compound	case	theory	remark	harmonic band position averaged over modes with intensities as weights [cm^-1]
α-cristobalite SiO2(101) with 4.9 single silanols per nm²	band of the bend of OH bonded to Si (2 modes per cell) at the reacting site before the step O-HfI3* + NH3 → O-HfI2(NH2)* + HI (earlier: HfI4 binds at O-H and loses I as HI), 1.6 nm² cell	rev-vdW-DF2	such values missed their lab check in r2SCAN+rVV10	868